Simulation summary

Formula	Symmetry	Case	Functional	Calculated band gap [eV]	lab value
CuAu-ordered In₀.₅Al₀.₅As	-	start: r²SCAN	GW (G0W0@r²SCAN)	1.7	-
Cu4Mo5O17	P-1	-	HSE06	1.7	-
CaU2O6	Immm	-	r2SCAN	0.6	-
Ag₈WGe₇Si₈P₂₄	No. 8	-	HSE06	0.0	-
HgAg₂GeTe₂S₂	No. 5	-	HSE06	0.8	-
Sn₁₅TiBi₁₆O₅₆	No. 2	-	HSE06	3.8	-
Ta₈InY₇Sr₁₆O₄₈	No. 87	-	HSE06	5.5	-
calcium titanium silicate	No. 15	-	r2SCAN	3.5	-
In₄HgAs₄Se	No. 160	-	HSE06+D3	0.4	-
AgLa₃GeSe₇	No. 173	-	HSE06	2.3	-
Bi₂SeS₂	No. 62	-	r2SCAN	1.5	-
eta2-CuAl	C2/m	-	r²SCANh	0.0	band gap = 0 eV (metallic, no gap)